SiH$_{4}$* → SiH$_{3}$* + H* on Ni/Si-terminated NiSi(111) with 1.9 Cp/nm² preadsorbed, cell cross-section 1.54 nm^2 by optB88-vdW//rev-vdW-DF2 (remark: the same calculation in rev-vdW-DF2 missed its lab check on clean surfaces' barriers; the surface itself rearranges; any barrier to entering the layer is left out) → apparent activation barrier, referenced to the gas-phase reactant -0.22 eV
wurtzite AlN [P63mc], Ag on Al's site, charge 0, spin 1, about C1 symmetry, nucleus: Al with 4 N at 1.87 to 1.89 Å, 1.87 Å from the atom with the most spin, the higher in axial coupling's size of 2 such by HSE06 (remark: the isotropic part lacks core polarization) → smallest-magnitude principal value of the ²⁷Al hyperfine tensor -9.39 MHz, intermediate-magnitude principal component of A(²⁷Al) -10.8 MHz, ²⁷Al principal hyperfine constant A$_{ii}$ (largest in magnitude) -11.0 MHz
iridium silicide IrSi [Pnma], In incorporated on the Si sublattice, rich limits from the elemental reference phases or the onset of spontaneous vacancy formation, neglecting secondary compound phases by PBEsol on r2SCAN geometries (remark: not checked against measurements) → In impurity formation energy in the Ir-rich limit, referenced to bulk In 0.56 eV, In impurity formation energy in the Si-rich limit, referenced to bulk In 2.02 eV
initially bare amorphous InGaZnO4, after adsorbing 3.4 HF per nm², removal of one surface atom as H2O(g), 1.16 nm² cell by HSE06//r2SCAN+rVV10 (remark: not checked against measurements; a rebuilt layer, which a real surface needn't reach; an upper bound; one patch of a glass that a learned potential made) → E$_{removal}$ (easiest site found, any ligands from the surface) 1.97 eV
corundum (Al$_{2}$O$_{3}$), complex formed by Y incorporated on the Al sublattice and C incorporated on the O sublattice, charge 0, spin 1, about C1 symmetry, nucleus: O with 3 Al at 1.83 to 2.02 Å and 1 Y at 2.26 Å, 2.69 Å from the atom with the most spin by HSE06 → integrated p spin density inside the atomic PAW sphere 0.040 electrons
N$_{2}$H$_{4}$* → NH$_{2}$NH* + H* on Cp-precovered Ru(10$\bar{1}$5) (1.8 Cp/nm²), cell cross-section 1.69 nm^2 by harmonic transition-state theory on rev-vdW-DF2 (remark: this method missed its lab check on clean surfaces' barriers) → log10(k$_{f}$/s⁻¹) at 200 °C 8.6, log10(k$_{f}$/s⁻¹) at 300 °C 9.4, log10(k$_{f}$/s⁻¹) at 400 °C 10.0, log10 of the backward rate constant in site⁻¹ s⁻¹ at 300 °C and unit coverages 3.6
amorphous In-Ga oxide (In:Ga = 1:2), O atom (bonded to 1 In and 2 Ga at 1.86 to 2.20 Å), defect-free, quenched sample 5 by HSE06 on r2SCAN geometries (remark: such values missed their lab check; a learned potential made the glass) → ¹⁷O QCC (C_Q) 4.27 MHz
uncovered (111) face of nickel, N atom (in C6H18N3Ti; bonded to 2 C and Ti; one of 2 alike) of the adsorbed product of the step Ti(NMe2)4 → Ti(NMe2)3* + NMe2*, 1.20 nm⁻² coverage by RPBE ΔSCF on r2SCAN+rVV10 geometries (remark: not checked against measurements; the product may have lower forms; the hole is probably overscreened in this small cell) → N 1s binding energy shift with respect to N bound to 2 C and one Ti in gas-phase TDMAT (work function of the adsorbate-free surface added) -0.04 eV
cristobalite-like GeSe2 [I-42d], Au on Ge's site by HSE06 → shortest Au–Se separation, defect charge -2 2.52 Å, Δr(Au) from the lattice site, q = -2 0.08 Å, shortest Au–Se separation, defect charge -3 2.46 Å, Δr(Au) from the lattice site, q = -3 0.76 Å
interstitial H in amorphous In-Ge-O with an In/Ge atomic ratio of 5/1, mean over O sites whose first shell is 2 In + 1 Ge by r2SCAN (remark: a learned potential made the glass; not checked against measurements) → energy referenced to the average over O sites, charge +1 0.19 eV
H-elimination step cyclo[CH$_{2}$CH$_{2}$CH$_{2}$CH$_{2}$CH]* → cyclo[CH$_{2}$CH$_{2}$CH$_{2}$CHCH]* + H* on a RuAl(110) slab with Al/Ru termination by r2SCAN+rVV10//rev-vdW-DF2 (remark: the same calculation in rev-vdW-DF2 missed its lab check; the slab's lower magnetic state isn't used) → forward barrier E$_{a}$,fwd, referenced to the adsorbed reactant 0.07 eV
(111) facet of In$_{2}$O$_{3}$ in the bixbyite structure, hydroxylated to 3.4 bridging OH per nm², surface O atom (bonded to H and In, and to Ga of the adsorbate; 0.8 Å above the adsorbate-free surface's top heavy atom) beside the adsorbed product of the step O-GaEt2* + H2O → O-GaEt(OH)* + C2H6 (earlier: GaEt3 binds at O-H and loses Et as C2H6), 0.56 nm⁻² coverage by r2SCAN+rVV10 (remark: the product may have lower forms) → internuclear distance of the oxygen-hydrogen bond 0.97 Å, internuclear distance of the oxygen-indium bond 2.20 Å, O–Ga bond length to the adsorbate 1.93 Å
Ta$_{2}$O$_{5}$ in the amorphous state, one Kr atom, at one cell's bottleneck, in a ring of 6 Ta and 6 O atoms, centred 1.66 Å from the nearest atom of the undisturbed glass, closest contact Kr to O 2.50 Å by transition-state theory on r2SCAN+rVV10 (remark: not checked against measurements; a learned potential made the glass; bonds of the glass change; one of the path's saddles is unconfirmed, so the barrier may be too low; uncertain by an order of magnitude or more; a real film may be far more permeable) → base-10 logarithm of the gas permeability of that cell in mol/(m·s·Pa) at 25 °C in the dilute limit -93.3, base-10 logarithm of the gas permeability of that cell in mol/(m·s·Pa) at 200 °C in the dilute limit -64.1, base-10 logarithm of the gas permeability of that cell in mol/(m·s·Pa) at 400 °C in the dilute limit -49.3
monoclinic ZrO$_{2}$, complex formed by an O-site vacancy and Cl incorporated on the O sublattice, charge +2, spin 1/2, on the O site with 3 Zr at a mean 2.09 Å and the O site with 3 Zr at a mean 2.09 Å, about C1 symmetry, nucleus: Zr with 6 O at 2.03 to 2.29 Å and 1 Cl at 2.55 Å, 6.07 Å from the atom with the most spin by PBEsol on HSE06 geometries → spin density integrated over the atom's Voronoi cell 0.017 electrons
uncovered (111) face of iridium, C atom (bonded to O and 2 C, and to Ir of the surface; C-O 1.44 Å, C-C 1.50 to 1.51 Å, C-surface Ir 2.18 Å; one of 2 alike) of intact adsorbed Ir(acac)3, 0.63 nm⁻² coverage by PBEsol ΔSCF on r2SCAN+rVV10 geometries (remark: its lab check passed, but had no case like this) → BE(C 1s) relative to the Fermi edge with single-line experimental calibration 285.32 eV
bilayer of WSiGeN4 (N-Ge-N-W-N-Si-N from the bottom) on MoSi2N4 in AbBcBbA AcCbCcA stacking, stacking order: bottom → top, anions: uppercase, in-plane lattices: strained to match by optB86b-vdW (remark: not checked against measurements) → ΔE relative to AbBcBbA BaAcAaB stacking 74.74 meV per unit cell, d$_{int}$ (distance between the layers' facing atomic planes) 3.409 Å, electrostatic potential of the top vacuum region relative to the bottom one 535.9 mV
Ta(110) with 0.8 Cl per nm² on its terrace, etch step *TaCl + *Cl → TaCl2(g) (the Ta is an adatom, and takes Cl from the terrace), 1.23 nm² cell by RPBE//r2SCAN+rVV10 (remark: not checked against measurements; its electronic state is in doubt; the open-shell product is less sure) → ΔE$_{rxn}$ including desorption of the products 4.27 eV
diamond (C), substitutional Li, M$_{tot}$ = 2 μ_B at q = -1, M$_{tot}$ = 1 μ_B at q = -2 by r2SCAN (remark: the carrier changes its orbital on the way; from an extrapolated curve; such barriers missed their lab check, and real ones can be far lower) → classical barrier to electron trapping by the defect in charge state -1, from configuration-coordinate curves 1.95 eV
surface dissociation step CH$_{3}$C(C)NH$_{2}$* + * → CH$_{2}$C(C)NH$_{2}$* + H* on Co/Si-terminated CoSi$_{2}$(110) by harmonic transition-state theory on r2SCAN+rVV10//rev-vdW-DF2 (remark: the same calculation in rev-vdW-DF2 missed its lab check on barriers; the barrier may be too low, as DFT didn't follow the whole path) → log10(k$_{f}$/s⁻¹) at 200 °C 0.9, log10(k$_{f}$/s⁻¹) at 300 °C 2.6, log10(k$_{f}$/s⁻¹) at 400 °C 3.9, log10 of the backward rate constant in site⁻¹ s⁻¹ at 300 °C and unit coverages 5.2
monoclinic ZrO$_{2}$(010) slab contacted on both sides by TiN(001), with a surplus of 5.5 O atoms nm⁻², Zr atom (bonded to 7 O at 2.05 to 2.34 Å; 3.5 Å from the defect's centre; 3.2 Å into the monoclinic ZrO2(010) from the electrode's outer plane) at Y on Zr's site (2.9 Å into the monoclinic ZrO2(010) from the electrode's outer plane) in a stack by LAK ΔSCF on r2SCAN geometries (remark: atoms' shifts narrowly missed their lab check; one small model of the interface; without the defect, a final state screened by an electron from the metal, up to 1 eV under the poorly screened one; a final state screened by an electron from the metal, up to 1 eV under the poorly screened one) → Zr 3d core-level shift (CLS) referenced to the same atom in the defect-free cell -0.01 eV
(101) surface of α-cristobalite SiO$_{2}$ with a single-silanol density of 4.9 nm⁻², surface O atom (bonded to Si, and to Si of the adsorbate; 0.3 Å below the adsorbate-free surface's top heavy atom) beside the adsorbed product of the step O-SiH2Me* + O3 → O-SiHMe(OOOH)* (earlier: SiH3Me binds at O-H and loses H as H2), 0.61 nm⁻² coverage by r2SCAN on r2SCAN+rVV10 geometries (remark: the product may have lower forms) → atoms-in-molecules (AIM) charge on O in the ground state -1.64 e, Bader charge of O with the core hole (hole charge included) -0.92 e
O vacancy decorated with 2 H atoms near the amorphous HfO$_{2}$/amorphous In$_{2}$O$_{3}$ interface, within non-crystalline HfO$_{2}$, 2.0 Å from interface no. 1 by HSE06 (remark: one site in one model; includes a wider rearrangement of the stack; a lower structure may be missing; the passivant doesn't stay bonded at the defect; not checked against measurements) → E$_{b}$ (positive = bound) vs. 2 isolated interstitial H atoms 5.4 Å into a-HfO$_{2}$, E$_{F}$ at the VBM of a-In$_{2}$O$_{3}$ 0.53 eV, E$_{b}$ (positive = bound) vs. 2 isolated interstitial H atoms 5.4 Å into a-HfO$_{2}$, E$_{F}$ at the CBM of a-In$_{2}$O$_{3}$ 0.53 eV
molybdenum silicide Mo$_{3}$Si [Pm$\bar{3}$n], Co incorporated on the Mo sublattice by RPBE on r2SCAN geometries (remark: not checked against measurements) → dissolution energy of Co with elemental bulk Co and Mo as reference states 1.06 eV
first intermediate in the aqueous cleavage of the Hf-N bond of Hf(OH)3-NHHf(OH)3 (a cluster model of the oxidised surface of a nitride of Hf) by HF2⁻, 3 further explicit waters, etchant at 1 mol/L, a path on which the metal first binds the new group; at this point: with the bond whole and a new group other than water on the metal by ωB97M-V/SMD//B3LYP-D4 → WBI(Hf–N_leaving) 0.47, IAO charge on the central Hf atom 1.74 e, IAO charge on the leaving N -0.99 e, new-bond Hf–F Wiberg index 0.63
N-vacancy defect near the interface between Al$_{2}$SiO$_{5}$ and GaN(0001), d = 6.2 Å from interface 2 into GaN, (000$\bar{1}$) N-face of GaN abutting Al$_{2}$SiO$_{5}$, NN: 4 Ga by r2SCAN (remark: one site in one model; one charge is only metastable; the same calculation in HSE06 missed its lab check) → Fermi level position above the GaN VBM where the stable charge state changes between +3 and +2 -0.09 eV, Fermi level position above the GaN VBM where the stable charge state changes between +3 and +1 -0.13 eV, Fermi level position above the GaN VBM where the stable charge state changes between +2 and +1 -0.16 eV, Fermi level position above the GaN VBM where the stable charge state changes between 0 and -1 2.49 eV
zincblende Si$_{0.5}$Ge$_{0.5}$, vanadium in an interstitial position, an ordered alloy, charge 0, spin 1/2, about C3v symmetry, nucleus: Si with 4 Ge at 2.39 to 2.48 Å and 1 V at 2.43 Å, 2.43 Å from the atom with the most spin, mean of 3 alike by DD-PBE0 on HSE06 geometries (remark: the ground state is unsure) → spin density integrated over the atom's Voronoi cell 0.004 electrons
ordered Mg$_{0.75}$Cd$_{0.25}$Te [P$\bar{4}$3m], vanadium incorporated on the Mg sublattice, ordered alloy by r2SCAN+rVV10 with HSE06 band edges (remark: spin-orbit coupling matters here, and is left out; less sure for a partly filled d or f shell; the host's gap may be too narrow; this method missed its lab check) → (0/+) donor level above the valence band 1.26 eV, (0/+) donor level below the conduction band 1.50 eV
amorphous In-Zn mixed oxide with a molar In-to-Zn ratio of 1:1, O atom (bonded to 3 In; 3.07 Å from the defect) at an O vacancy holding one H (charge -1; as H on metal; the missing O was bonded to 1 In and 2 Zn; nearest metals Zn at 1.8 Å, In at 2.4 Å, Zn at 2.4 Å, In at 3.4 Å and Zn at 3.7 Å) by r2SCAN (remark: not checked against measurements; a learned potential made the glass; it may ionize in a larger cell; metals trap two of the electrons, and in HSE06 such forms are almost never as stable as charge +1; without the cell's charged background, about 0.2 eV higher per unit of positive charge; with the core hole its sign may differ) → ΔE$_{B}$(O 1s, initial state) with respect to the pristine-film O average -0.28 eV, initial-state ΔBE(O 1s) vs. the same atom without the defect -0.05 eV
cation-codoped polar orthorhombic Hf$_{0.5}$Zr$_{0.5}$O$_{2}$ containing Sr (3.12% of cation sites) and W (3.12% of cation sites), σ = 0, one Hf$_{15}$Zr$_{15}$SrWO$_{64}$ SQS supercell, coherent polarization reversal with polar/spacer layer exchange by r2SCAN+rVV10 (remark: not checked against measurements) → ferroelectric switching energy barrier 47.9 meV per formula unit, energy offset of the reversed-polarization state from the starting state, without dopant migration 0.6 meV per formula unit, half of the polarisation reversal 2P_s along the c-axis 52.6 μC cm⁻²
gaseous SiHBr2, name: dibromosilyl radical by G0W0@ωB97X-D3(BJ)//ωB97X-D3(BJ) (remark: not checked against measurements) → ionization energy of occupied level 1, counted from the highest, degenerate levels grouped 8.9 eV, ionization energy of occupied level 2, counted from the highest, degenerate levels grouped 11.1 eV, ionization energy of occupied level 3, counted from the highest, degenerate levels grouped 11.4 eV, ionization energy of occupied level 4, counted from the highest, degenerate levels grouped 11.9 eV, ionization energy of occupied level 5, counted from the highest, degenerate levels grouped 12.4 eV, ionization energy of occupied level 6, counted from the highest, degenerate levels grouped 13.3 eV
amorphous In-Ga-Zn oxide (In:Ga:Zn = 2:3:1), O atom (bonded to 1 In and 2 Ga at 1.83 to 2.10 Å), defect-free, quenched sample 4 by r2SCAN (remark: such values missed their lab check; a learned potential made the glass) → ¹⁷O QCC (C_Q) 5.60 MHz, EFG tensor asymmetry 0.56
gas-phase addition W((CH3)3CN)2(N(CH3)2)2 + SiH2Cl2 → W(SiH2ClNC(CH3)3)((CH3)3CN)(N(CH3)2)2Cl by ωB97X-D3(BJ) → Hirshfeld partial charge on the W atom of the first reactant 0.65 e, Si–Cl interatomic distance for the bond undergoing reaction in the second reactant 2.04 Å, Mayer bond order of the second reactant's reacting silicon–chlorine bond 1.18, q(Si) (Hirshfeld, second reactant) 0.35 e